Calculated properties

Within r²SCAN ΔSCF on r²SCAN+rVV10 geometries, a C atom (in C6H18HfN3; bonded to 3 H and N; one of 6 alike) of the adsorbed product of the step N-H* + Hf(NMe2)4 → N-Hf(NMe2)3* + HNMe2 on TiN(111), with a full layer of NH in the places of the next N (coverage 1.08 per nm²) (remark: not checked against measurements; an idealized termination; the product may have lower forms) is found to have an initial-state part of the C 1s shift (relative to C bonded to 3 H and N in gaseous Hf(NMe2)4, after adding the adsorbate-free surface's work function) of -1.17 eV. Within r²SCAN ΔSCF on r²SCAN+rVV10 geometries, a C atom (bonded to H, N and C; one of 2 alike) of intact adsorbed pyridine on dehydrated a-SiO2 (strained, exposed Si sites, 1.4 free OH nm⁻²) (coverage 0.69 per nm²) (remark: not checked against measurements; one small patch, and a learned potential made the glass; the surface is metastable, as it has a lower form) is found to have an initial-state part of the C 1s shift (relative to C bonded to H, N and C in gaseous pyridine) of 2.25 eV. A C atom (bonded to 2 H and 2 C; one of 2 alike) of intact adsorbed BuSH on bare RuAl(110) (coverage 1.00 per nm²) was studied in r²SCAN ΔSCF on r²SCAN+rVV10 geometries (remark: not checked against measurements; at best metastable, as a reacted form is lower), where its initial-state part of the C 1s shift (relative to C bonded to 2 H and 2 C in gaseous BuSH, 1.52 and 1.53 Å from its heavy neighbours, after adding the adsorbate-free surface's work function) equals 1.14 eV. Within r²SCAN ΔSCF on r²SCAN+rVV10 geometries, a C atom (in CH3In; bonded to 3 H and In) of reacted InMe3 (split into CH3In (on W) and 2 × CH3 (on W)) on adsorbate-free W (110) facet (coverage 0.88 per nm²) (remark: not checked against measurements; other products may be lower) is found to have an initial-state part of the C 1s shift (relative to C bonded to 3 H and In in gaseous InMe3, after adding the adsorbate-free surface's work function) of 1.15 eV. Within r²SCAN ΔSCF, C on O's site next to a vacancy of O in monoclinic HfO2 (space group P21/c) (charge -2, on the O site with 4 Hf at 2.14 to 2.25 Å, atom: C with 4 Hf at 2.08 to 2.15 Å and 1 O at 2.63 Å, part of the defect) (remark: such values missed their lab check) is found to have an initial-state part of the C 1s shift (relative to interstitial C at charge +4) of -10.75 eV. Within r²SCAN ΔSCF on r²SCAN+rVV10 geometries, a C atom (bonded to H, 2 C and Hf; one of 5 alike) of intact adsorbed HfCp(NMe2)3 on bare Ru(0001) (coverage 0.99 per nm²) (remark: not checked against measurements) is found to have an initial-state part of the C 1s shift (relative to C bonded to H, 2 C and Hf in gaseous HfCp(NMe2)3, after adding the adsorbate-free surface's work function) of 1.95 eV. Within r²SCAN ΔSCF on r²SCAN+rVV10 geometries, a C atom (bonded to H, 2 C and Hf; one of 10 alike) of intact adsorbed HfCp2Me2 on Mo(110), with half a layer of O in threefold hollows (2×1) (coverage 0.89 per nm²) (remark: not checked against measurements; at best metastable, as a reacted form is lower) is found to have an initial-state part of the C 1s shift (relative to C bonded to H, 2 C and Hf in gaseous HfCp2Me2, after adding the adsorbate-free surface's work function) of 1.82 eV. A C atom (in C7H10Ru; bonded to 3 C and Ru) of the adsorbed product of the step Si-H* + Ru(EtCp)(dmpd) → Si-Ru(EtCp)* + Hdmpd (dmpd = 2,4-dimethylpentadienyl) on H–Si(100)(2×1) with one Si–H bond per dimer atom (coverage 0.85 per nm²) was studied in r²SCAN ΔSCF on r²SCAN+rVV10 geometries (remark: not checked against measurements; the product may have lower forms), where its initial-state part of the C 1s shift (relative to C bonded to 3 C and Ru in gaseous Ru(EtCp)(dmpd), 1.42, 1.43, 1.50 and 2.23 Å from its heavy neighbours) equals 1.16 eV. Within r²SCAN ΔSCF on r²SCAN+rVV10 geometries, a C atom (bonded to 3 H and Si; one of 2 alike) of intact adsorbed SiMe2(NMe2)2 on bare Ir(111) (coverage 0.98 per nm²) (remark: not checked against measurements) is found to have an initial-state part of the C 1s shift (relative to C bonded to 3 H and Si in gaseous SiMe2(NMe2)2, after adding the adsorbate-free surface's work function) of 2.37 eV. Within r²SCAN ΔSCF, a C interstitial adjacent to a C interstitial in 4H-carborundum (space group P6_3mc, hexagonal) (4H polytype, charge +2, on the C site with 4 Si at 1.88 to 1.90 Å and the C site with 4 Si at 1.89 Å, atom: C with 2 C at 1.29 to 1.41 Å and 2 Si at 1.89 to 1.98 Å, part of the defect) (remark: such values missed their lab check) is found to have an initial-state part of the C 1s shift (relative to the mean over C's sites in the perfect crystal) of 2.78 eV. A C atom (bonded to H and 2 C; one of 3 alike) of intact adsorbed pyridine on clean α-Al2O3(0001) slab (coverage 0.73 per nm²) was studied in r²SCAN ΔSCF on r²SCAN+rVV10 geometries (remark: not checked against measurements), where its initial-state part of the C 1s shift (relative to C bonded to H and 2 C in gaseous pyridine, 1.39 and 1.39 Å from its heavy neighbours) equals 1.51 eV. A C atom (bonded to 2 C and O) of intact adsorbed hexafluoroacetylacetone (enol) on bare Si0.5Ge0.5(100), with buckled dimers (p(2×2)) (coverage 0.82 per nm²) was studied in r²SCAN ΔSCF on r²SCAN+rVV10 geometries (remark: not checked against measurements; one random arrangement of the alloy), where its initial-state part of the C 1s shift (relative to C bonded to O and 2 C in gaseous Hhfac, 1.23, 1.43 and 1.54 Å from its heavy neighbours) equals -0.83 eV.